Calculated properties

According to HSE06 on r2SCAN+rVV10 geometries, Al-doped, O-deficient tetragonal Hf0.5Zr0.5O2 (P42/nmc) with Al on 6.25% of cation sites and compensating vacancies on 1.56% of O sites (epitaxially strained to the (001) plane of the polar phase at +1% biaxial strain, in its own lowest-energy orientation, single Hf15Zr15Al2O63 SQS) (remark: not checked against measurements; the tetragonal cell is distorted, and is tetragonal only on average) has a calculated band gap (counting any defect levels) of 5.64 eV.

According to HSE06, wurtzite AlN with 16.7% Be and 16.7% Si on the cation sublattice (zero pressure, one Al32Be8Si8N48 SQS) (remark: this method missed its lab check) has a calculated band gap (counting any defect levels) of 5.22 eV.